First-principles data

TASK on r²SCAN geometries predicts that tin-doped cubic SrTiO$_{3}$ (space group Pm-3m), 3.7% Ti-site substitution, 6.2×10²⁰ cm⁻³ (periodic array of neutral dopants, at the undoped r2SCAN lattice, no spin-orbit coupling) (remark: not checked against measurements; forms that distort the whole host were lower) has a doping-induced energy shift of the bottom level of the split CB edge manifold of 0.027 eV, a Bloch spectral weight of the lowest-lying level of the split CB edge of 80 %, a doping-induced shift of the second-lowest level of the split conduction band edge of 0.304 eV and a spectral weight of the second-lowest level of the split conduction band edge of 15 %.

TASK on r²SCAN geometries gives AlN (P63mc) with S on 6.25% of the N sites (3.0×10²¹ cm⁻³) (periodic array of neutral dopants, at the undoped r2SCAN lattice, no spin-orbit coupling) (remark: not checked against measurements; the conduction band edge is ill-defined) a doping-induced shift ΔE of the lowest sublevel of the split CB edge for minority-spin electrons of -0.600 eV, a spectral weight w of the lowest-lying sublevel of the minority-spin conduction-band edge of 46 %, a doping-induced shift of the second-lowest level of the split conduction band edge (minority spin) of 0.589 eV and a spectral weight of the second-lowest minority-spin level derived from the conduction-band edge of 42 %.

HSE06 on r²SCAN geometries predicts that zinc-blende SiC (3C, F-43m) with 6.25% S substitution on the Si sublattice (3.0×10²¹ dopants/cm³) (periodic array of neutral dopants, at the undoped r2SCAN lattice, site symmetry 3m, no spin-orbit coupling) (remark: not checked against measurements; another form is close in energy, and other methods may prefer it; the conduction band edge is ill-defined) has a doping-induced energy shift of the bottom level of the split CB edge manifold of -2.170 eV, a Bloch spectral weight of the lowest-lying level of the split CB edge of 7 %, a doping-induced shift of the second-lowest level of the split conduction band edge of -1.266 eV, a spectral weight of the second-lowest level of the split conduction band edge of 8 %, a doping-induced shift of the third-lowest sublevel of the split conduction band edge of 0.091 eV and a spectral weight of the third-lowest level into which the conduction band edge splits of 65 %.

LAK on r²SCAN geometries gives Si (Fd-3m) with V on 3.12% of the Si sites (1.5×10²¹ cm⁻³) (periodic array of neutral dopants, at the undoped r2SCAN lattice, no spin-orbit coupling) (remark: not checked against measurements; its carriers are neither clearly free nor bound) an energy shift upon doping of the lowest majority-spin level of the split conduction band minimum of 0.106 eV, a lowest majority-spin CBM sublevel spectral weight of 60 %, a 2nd-lowest majority-spin CBM sublevel shift (doped minus undoped) of 0.541 eV and a spectral weight of the second-lowest component of the split conduction band edge, spin majority of 25 %.